Computed values

Compound; Space group; System; Theory; Remark; Formation energy [eV atom⁻¹]
IrNi₃; R-3m; -; DFT (LDA); doubtful: it includes the strain energy of another functional's geometry; 0.1
Al₂SbBi; P-4m2; -; revPBE; doubtful: it includes the strain energy of another functional's geometry; -0.1
Fe₂PtNi; P4/mmm; -; DFT-PBEsol; -; -0.2
Co₄NiCu₃; P2; -; MACE-MPA-0 (machine-learned potential); -; 0.1
Si₂TeS₃; C2; -; DFT (LDA); doubtful: it includes the strain energy of another functional's geometry; -0.5
HfTiN; Cmmm; superlattice, 1/1 stacking; DFT-PBEsol; doubtful: it includes the strain energy of another functional's geometry; -1.4
Mn2CuCoSnGe; P3m1; 2 + 2 superlattice; PET-OMat-S (machine-learned potential); -; 0.0
WNbMo₂; Fm-3m; -; PET-OMat-S (machine-learned potential); -; -0.1
SnBiSbTe₄; -; 2D form; rev-vdW-DF2; -; -0.2
La₂ScAlO₆; P4/mmm; superlattice, 1/1 stacking; DFT (r2SCAN); -; -3.6
Ga₄PAsBi₂; Cm; -; DFT (r2SCAN); -; -0.1
Hf2Zr2CN3; C2/m; 2 + 2 superlattice; PET-OMAD-S (machine-learned potential); -; -1.8
KGeSb; P6₃mc; -; DFT (r2SCAN); -; -0.3
Cd4S2TeSe; P-4m2; 3 + 3 superlattice; DFT-PBEsol; -; -0.5
InS; -; sheet; RPBE; doubtful: it includes the strain energy of another functional's geometry; -0.5
HfTiZr2N4; Pmm2; 1 + 1 superlattice; optB88-vdW; doubtful: it includes the strain energy of another functional's geometry; -1.9
VSnSe₂S₂; P3m1; superlattice, 2/2 stacking; RPBE; doubtful: it includes the strain energy of another functional's geometry; -0.4
PtAgCu2; P4/mmm; -; DFT (r2SCAN); doubtful: it includes the strain energy of another functional's geometry; -0.1
Fe₂PdPtNi₄; Pm; superlattice, 2/2 stacking; AM05; doubtful: it includes the strain energy of another functional's geometry; -0.1
CoPdBiAs; Pmm2; -; WC; doubtful: it includes the strain energy of another functional's geometry; -0.1
CoNiCu₂Al₄; P4/mmm; superlattice, 1/1 stacking; DFT-PBE; -; -0.4
TiMoSiGe; P-6m2; 2 + 2 superlattice; PET-OMAD-S (machine-learned potential); -; -0.4
chalcopyrite magnesium germanium arsenide; -; -; DFT (LDA); doubtful: it includes the strain energy of another functional's geometry; -0.2
Mo₂NiAg; Pmm2; -; DFT-PBE; -; 0.3